[WC] HgZn3S3Se (P3m1, No. 156): hole effective mass m_h* harmonically averaged over directions = 0.327 mₑ